First-principles data

hybrid DFT (HSE06) predicts that Ga7Sb5As2 in R3m (at a pressure of 2 GPa) has a theoretical E_gap of 0.30 eV.